Simulation summary

At the r2SCAN level, Ca<sub>2</sub>Ga<sub>3</sub>Ge(01-12) surface (P3m1, trigonal) shows a surface energy γ of 0.81 J m-2.
At the r2SCAN+rVV10 level, the (10-1) surface of Th4OsBi3 (P2/c) shows a surface energy γ of 0.91 J m-2.
According to r2SCAN, the (110) surface of InSI (I41/a) has a surface energy γ of 0.03 J m-2.
At the r2SCAN+rVV10 level, MgSb<sub>4</sub>Se<sub>7</sub>(10-12) surface (P-3m1, trigonal) shows a surface energy γ of 0.44 J m-2.
According to r2SCAN+rVV10, Cu<sub>3</sub>Ga<sub>3</sub>Te<sub>4</sub>Se<sub>2</sub>(6 0 -1) surface (C2, monoclinic) has a surface energy γ of 0.56 J m-2.
According to r2SCAN, Ba<sub>2</sub>Zn<sub>3</sub>As<sub>2</sub>O<sub>2</sub>(1 0 5) surface (I4/mmm, tetragonal) has a surface energy γ of 0.58 J m-2.
At the r2SCAN level, BaAg<sub>2</sub>F<sub>4</sub>(0 0 1) surface (Pnma, orthorhombic) shows a surface energy γ of 0.39 J m-2.
According to r2SCAN, ScNbN<sub>2</sub>(20-21) surface (P6<sub>3</sub>/mmc, hexagonal) has a surface energy γ of 2.51 J m-2.
According to r2SCAN, the (310) surface of Fe8Co2Si (C2/m) has a surface energy γ of 2.58 J m-2.
At the r2SCAN level, V<sub>6</sub>AlGe(1 1 0) surface (P4/mmm, tetragonal) shows a surface energy γ of 2.28 J m-2.
At the r2SCAN level, Sr<sub>2</sub>Bi<sub>4</sub>Ti<sub>5</sub>O<sub>18</sub>(0 0 1) surface (P1, triclinic) (remark: may be polar) shows a surface energy γ of 0.89 J m-2.
According to LDA, Cu<sub>7</sub>Zn<sub>9</sub>(2 1 0) surface (Pm-3m, cubic) has a surface energy γ of 1.65 J m-2.
At the r2SCAN level, Hf<sub>8</sub>Ni<sub>4</sub>N(2 1 1) surface (Imma, orthorhombic) (ISPIN = 1) shows a surface energy γ of 2.26 J m-2.
According to r2SCAN, Ti<sub>3</sub>W(1 0 -1) surface (P2<sub>1</sub>/m, monoclinic) has a surface energy γ of 1.89 J m-2.
At the r2SCAN+rVV10 level, the (310) surface of Zn5Se4S (I-4) shows a surface energy γ of 0.75 J m-2.
At the r2SCAN level, CsGaS<sub>3</sub>(0 1 0) surface (P2<sub>1</sub>/c, monoclinic) shows a surface energy γ of 0.12 J m-2.
At the r2SCAN level, the (201) surface of Ho3S4 (Cmmm) shows a surface energy γ of 0.59 J m-2.
At the r2SCAN level, TbMgPd(20-21) surface (P-62m, hexagonal) shows a surface energy γ of 1.12 J m-2.
According to r2SCAN+rVV10, the (11-1) surface of Y2GeO5 (C2/c) has a surface energy γ of 1.36 J m-2.
According to r2SCAN, the (10-14) surface of MgZnTi2O6 (R3) has a surface energy γ of 1.06 J m-2.
According to r2SCAN+U, β-CrAsO<sub>4</sub>(2 1 0) surface has a surface energy γ of 1.22 J m-2.
At the r2SCAN+rVV10 level, GeSb<sub>2</sub>Te<sub>4</sub>(0001) surface (R3m, rhombohedral) shows a surface energy γ of 0.17 J m-2.
At the r2SCAN level, YRh<sub>5</sub>(10-11) surface (P6/mmm, hexagonal) shows a surface energy γ of 1.98 J m-2.
According to r2SCAN, MgZn<sub>2</sub>S<sub>3</sub>(3 1 0) surface (Cmc2<sub>1</sub>, orthorhombic) has a surface energy γ of 0.54 J m-2.
According to r2SCAN, TaGa<sub>2</sub>(1 1 8) surface (I4<sub>1</sub>/amd, tetragonal) has a surface energy γ of 1.19 J m-2.
At the r2SCAN+rVV10 level, Li<sub>2</sub>MgF<sub>4</sub>(2 1 0) surface (P4<sub>1</sub>22, tetragonal) shows a surface energy γ of 0.82 J m-2.
At the r2SCAN+rVV10 level, Sr<sub>2</sub>Al<sub>2</sub>O<sub>5</sub>(0 1 0) surface (Ima2, orthorhombic) shows a surface energy γ of 1.61 J m-2.
According to r2SCAN, GdAg<sub>4</sub>Cd(2 1 1) surface (F-43m, cubic) has a surface energy γ of 1.09 J m-2.
According to r2SCAN, Sr<sub>2</sub>MnZn<sub>2</sub>As<sub>2</sub>O<sub>2</sub>(1 0 5) surface (I4/mmm, tetragonal) has a surface energy γ of 0.69 J m-2.
At the r2SCAN level, Zr<sub>6</sub>FeTe<sub>2</sub>(21-30) surface (P-62m, hexagonal) shows a surface energy γ of 1.29 J m-2.
According to r2SCAN+rVV10, HgCd<sub>2</sub>Te<sub>3</sub>(0 1 0) surface (Cmc2<sub>1</sub>, orthorhombic) has a surface energy γ of 0.29 J m-2.
At the r2SCAN level, the (101) surface of Ba4Bi3O10 (I4/mmm) shows a surface energy γ of 0.60 J m-2.